First-principles data

Crystal & Space group & System & Functional & Remark & Result & experimental value \\
\hline
(310) BeCd$_{2}$Te$_{3}$ surface & Cmc2$_{1}$ & - & DFT (r2SCAN) & - & E$_{surf}$ 0.27 J m⁻² & - \\
SbSc$_{2}$Te & P6$_{3}$/mmc & - & the Boltzmann equation for a metal (on r2SCAN's electron-phonon coupling, with PBEsol's spin-orbit correction) & - & electron λ$_{mfp}$ (300 K, r2SCAN, any SOC correction applied) 6.1 nm; resistivity due to phonon scattering at 300 K, calculated with the r2SCAN functional and any correction for spin-orbit interaction 34.37 uOhm cm; r2SCAN square-wire resistivity ρ (w = 8 nm, T = 300 K, any SOC correction included) 41.6 uOhm cm; electron transport relaxation time τ$_{tr}$ at 300 K (Drude model, r2SCAN, incl. any SOC correction) 14.1 fs; resistivity anisotropy ρ$_{max}$/ρ$_{min}$ 2.73; electron-phonon resistivity at 300 K along the direction of highest conductivity 27.11 uOhm cm & - \\
SnTi$_{3}$ & Pm$\bar{3}$n & - & DFT (r2SCAN) & - & density 5.95 g/cc; formation energy with respect to competing phases -48 meV atom⁻¹; cohesive energy of the solid 4.67 eV per atom; electronic DOS g(E$_{F}$) 0.61 per eV per atom & SnTi3 (P63/mmc): density 6 g/cm³ \\
Ba$_{4}$BiInO$_{8}$ & C2/m & - & hybrid DFT (HSE06) & - & formation energy from the elements -2.15 eV per atom & - \\
(20$\bar{2}$1) BErFe$_{4}$ surface & P6/mmm & - & DFT (r2SCAN) & - & E$_{surf}$ 2.38 J m⁻² & - \\
(013) Lu$_{2}$O$_{6}$W surface & P2/c & - & DFT (r2SCAN) & - & E$_{surf}$ 1.02 J m⁻² & - \\
Au$_{2}$HgS$_{4}$Sn & I$\bar{4}$2m & - & r2SCAN+rVV10 & - & maximum phonon frequency ω$_{max}$ at the Gamma point (no NAC) 319 cm^-1; bulk modulus B under hydrostatic conditions 70 GPa & - \\
half-Heusler FeSbTi & - & - & vdW-DF-cx & - & cell volume per atom 17.0 Å³ per atom & - \\
BaRh$_{2}$Si$_{9}$ & C2/c & - & Boltzmann equation in r2SCAN & - & wave-like tunneling fraction of the lattice thermal conductivity at 300 K calculated with r2SCAN 3.42 %; max-to-min anisotropy ratio of the phonon thermal conductivity at 300 K from r²SCAN BTE calculations 1.93; lattice thermal conductivity along the least conductive direction at 300 K (BTE, r2SCAN) 3.73 W/(m·K); mean fractional phonon linewidth ⟨Γ/ω⟩ at T = 300 K from r²SCAN 0.8 %; direction-averaged lattice contribution to the thermal conductivity at 300 K from Boltzmann transport theory at the r2SCAN level 5.76 W/(m·K) & - \\
Fe$_{2}$Se$_{4}$Si & Pnma & temperature: 300, grain: 50, mass of: Se, mass: 32.1 & Boltzmann equation in r2SCAN, with Se's mass set to 32.1 & without scattering by spins & phonon thermal conductivity along the b axis at T = 300 K from r²SCAN Boltzmann transport calculations with the mass of one atomic species modified 2.40 W/(m·K); phonon thermal conductivity in the c direction at 300 K from the BTE with r2SCAN force constants and one element assigned a different mass 3.00 W/(m·K); orientationally averaged lattice thermal conductivity κ$_{lat}$ with boundary scattering in 50 nm grains and the mass of one element changed (r²SCAN-BTE, T = 300 K) 1.41 W/(m·K) & - \\
(331) Heusler AlMnNi$_{2}$ surface & - & - & DFT (r2SCAN) & - & E$_{surf}$ 2.08 J m⁻² & - \\
KGdMo2O8 & P-1 & - & r2SCAN+U & the magnetic order is undecided & largest site-resolved magnetic moment 6.87 μB; magnetization 0.00 T; energy by which FM order is favored over the best competing order 0.0 meV per magnetic atom & - \\